{"formula": "free-standing Hf0.5Zr0.5O2 slab (parent phase: polar orthorhombic Pca21, orientation: (011), cation layers: 8)", "case": "polar axis along c, alternating Hf and Zr planes, 1 H2O adsorbed per 37 Å² surface cell on each side", "xc": "r2SCAN+rVV10", "remark": "the same calculation in HSE06 missed its lab check; it may have no barrier to the lower form; sensitive to the arrangement of H; only metastable; the k-mesh can miss a band edge", "ionization energy (IE) from the bulk VBM at the face with positive polarization charge [eV]": 5.94, "ionisation energy from the bulk band edge (polarisation's negative face) [eV]": 7.95}
{"formula": "a free-standing (010) film of 6 cation layers cut from polar orthorhombic (Pca21) ZrO2", "case": "polar axis c, bare", "xc": "r2SCAN+rVV10", "remark": "not checked against measurements; the k-mesh can miss a band edge", "IP (average of both sides) [eV]": 7.38, "χ (mean of both faces) [eV]": 3.26, "calculated electronic band gap (counting any surface states) [eV]": 4.12}
{"formula": "free-standing (010) slab of monoclinic (P21/c) HfO2 with 6 cation layers", "case": "NH3 adsorbed on both faces, 1 per 26 Å² on each", "xc": "HSE06 on r2SCAN+rVV10 geometries", "remark": "not checked against measurements; sensitive to the arrangement of H; the k-mesh can miss a band edge", "IP (average of both sides) [eV]": 6.99, "χ (mean of both faces) [eV]": 1.52, "calculated electronic band gap (counting any surface states) [eV]": 5.47}